DFT results

At the transition-state theory on optB88-vdW//r2SCAN+rVV10 level, tetrakis(ethylmethylamido)hafnium adsorbed on α-cristobalite SiO2(101) with 4.9 NH2 per nm² (1.63 nm² cell, gas at 10 Pa) (remark: not checked against measurements; the slab has a lower form; the surface is metastable, as it has a lower form) shows a log₁₀ of the equilibrium fractional surface coverage of the undissociated molecule at 250 °C, reactions excluded of -7.5. According to transition-state theory on optB88-vdW//r2SCAN+rVV10, SiH3(NSi2H6) adsorbed on a full inhibitor layer of butanethiol (bound by BuSH → C4H9S* + ½ H2; 6.1 per nm²), less one molecule per cell, on bare Cu(111) (1.48 nm² cell, gas at 10 Pa) (remark: not checked against measurements; with estimated vibrations) has a log₁₀ of the equilibrium fractional surface coverage of the undissociated molecule at 250 °C, reactions excluded of -6.6. At the transition-state theory on rev-vdW-DF2//r2SCAN+rVV10 level, bis(diethylamino)silane adsorbed on a full inhibitor layer of aniline (bound by aniline → C6H6N* + ½ H2; 2.7 per nm²), less one molecule per cell, on clean (110) facet of W (cell footprint 1.48 nm², gas pressure set to 10 Pa) (remark: not checked against measurements; with estimated vibrations) shows a log₁₀ of the equilibrium fractional surface coverage of the undissociated molecule at 250 °C, reactions excluded of 0.0. At the transition-state theory on r2SCAN+rVV10 level, bis(cyclopentadienyl)cobalt adsorbed on a full inhibitor layer of aniline (bound by aniline → C6H6N* + ½ H2; 1.9 per nm²), less one molecule per cell, on clean (0001) facet of Ru (cell footprint 1.57 nm², gas pressure set to 10 Pa) (remark: not checked against measurements; with estimated vibrations) shows a log₁₀ of the equilibrium fractional surface coverage of the undissociated molecule at 250 °C, reactions excluded of 0.0. At the transition-state theory on HSE06-D3(BJ)//r2SCAN+rVV10 level, tetrakis(dimethylamido)hafnium adsorbed on a full inhibitor layer of aniline (bound by aniline → C6H6N* + H*; 1.7 per nm²), less one molecule per cell, on pristine amorphous HfO₂ (cell footprint 1.19 nm², gas pressure set to 10 Pa) (remark: not checked against measurements; one patch of a glass that a learned potential made; the reference layer relaxed to a lower form; with estimated vibrations) shows a log₁₀ of the equilibrium fractional surface coverage of the undissociated molecule at 250 °C, reactions excluded of 0.0. According to transition-state theory on rev-vdW-DF2//r2SCAN+rVV10, Mo(CO)6 adsorbed on a full inhibitor layer of 1,3-dimethylimidazol-2-ylidene (bound by IMe → C5H7N2* + ½ H2; 3.4 per nm²), less one molecule per cell, on clean (100) surface of TiN (cell footprint 1.78 nm², gas pressure set to 10 Pa) (remark: not checked against measurements; with estimated vibrations) has a log₁₀ of the equilibrium fractional surface coverage of the undissociated molecule at 250 °C, reactions excluded of -7.5.